* HfCoGe (Pnma), +1.5% uniaxial strain along [010], other dimensions held: PET-OMAD-S (machine-learned potential) strain energy per atom 2.321 meV per atom, σ_uniaxial (tensile > 0) 3.338 GPa
* CsVN2 (Fd-3m), [110] axis strained by +1%, remaining dimensions unchanged: DFT (PBEsol) strain energy per atom 0.894 meV per atom, σ_uniaxial (tensile > 0) 1.783 GPa
* SrSb4O6Br2 (I4/mmm), +1.5% (001) biaxial strain, out-of-plane dimension fixed: rVV10 strain energy per atom 5.039 meV per atom, mean biaxial stress (tension positive) 2.792 GPa
* WS2 (tungsten disulfide), two-dimensional structure, biaxial in-plane strain ε = +1%: GFN1-xTB (tight binding) strain energy per atom 2.534 meV per atom, mean normal membrane stress (tension positive) 1.340 N/m
* ordered MoS0.5Se1.5 (P3m1), (0001) plane strained biaxially by -3%: GFN1-xTB (tight binding) (remark: doubtful: it relaxed to a cell whose proportions differ from the given one's by over 8%) strain energy per atom 18.82 meV per atom, mean biaxial stress (tension positive) -5.354 GPa
* D019 WCo3, (10-10) plane strained biaxially by -0.8%: EAM (force field) strain energy per atom -27.23 meV per atom, mean biaxial stress (tension positive) 7.898 GPa
* LiAgCrO4 (I-4), +2.4% uniaxial strain along [001]: WC strain energy per atom 0.596 meV per atom, σ_uniaxial (tensile > 0) 0.573 GPa
* CuRh2Se4 (Fd-3m), -0.75% biaxial strain in the (100) plane: MACE-MPA-0 (machine-learned potential) strain energy per atom 0.906 meV per atom, mean biaxial stress (tension positive) -0.963 GPa
* stannite Cu2CdGeTe4, shear strain of +3% between the [110] and [001] directions: PET-MAD-S 1.6+D3(BJ) (machine-learned potential) strain energy per atom 2.294 meV per atom, τ 0.875 GPa
* ordered CuGa0.5Al0.5Se2 (Aem2), (001) plane strained biaxially by +3.6%: SG4 strain energy per atom 11.90 meV per atom, mean biaxial stress (tension positive) 2.425 GPa
* Si2CN4 (Aea2), uniaxially strained by +0.5% along [010]: r2SCAN+rVV10 strain energy per atom 0.404 meV per atom, σ_uniaxial (tensile > 0) 1.986 GPa
* Ta4Co7Ag (R-3m), [1-100] axis strained by -3%, remaining dimensions unchanged: EAM (force field) strain energy per atom 11.18 meV per atom, σ_uniaxial (tensile > 0) -9.033 GPa
* HfZr3S3Se5 (Cm), +1.5% shear strain between [010] and [100]: SevenNet-0+D3(BJ) (machine-learned potential) strain energy per atom 0.140 meV per atom, τ 0.126 GPa
* alpha-diplatinum silicide, uniaxially strained by +2% along [110]: PET-OMat-S (machine-learned potential) strain energy per atom 2.998 meV per atom, σ_uniaxial (tensile > 0) 1.552 GPa
* FeNi2Te4 (C2/m), (100) plane strained biaxially by -1%: PET-OMat-S (machine-learned potential) strain energy per atom 1.622 meV per atom, mean biaxial stress (tension positive) -1.309 GPa
* double perovskite Cs2NaYbCl6, (001) plane strained biaxially by +2.4%: DFT (PBEsol) (remark: doubtful: two programs disagree under PBEsol) strain energy per atom 4.178 meV per atom